First-principles data

At the r2SCAN+rVV10 level, a surface O atom (bonded to Hf, and to O of the adsorbate; 0.7 Å above the adsorbate-free surface's top heavy atom) beside reacted O3 (split into O2 (on Hf) and O (on Hf and O)) on bare monoclinic HfO2(001) (coverage 0.95 per nm²) (remark: the surface is metastable, as it has a lower form; other products may be lower) shows a length of the O–Hf bond of 2.16 Å and an O–O bond distance to the adsorbed species of 1.32 Å.